Calculated properties

According to PET-OMat-S (machine-learned potential), MgAuZn2 [I-4m2] (remark: without LO-TO splitting) has a highest optical phonon frequency at Γ of 247 cm-1.
At the LDA level, ordered Ga0.75Al0.25Sb [Amm2] (remark: without LO-TO splitting) shows a highest optical phonon frequency at Γ of 329 cm-1.
According to PBEsol, Cs5CuSbAs [R3m] (remark: without LO-TO splitting) has a highest optical phonon frequency at Γ of 262 cm-1.
According to r2SCAN+D3(BJ), Nb3Te2 [I4/mmm] (remark: without LO-TO splitting) has a highest optical phonon frequency at Γ of 268 cm-1.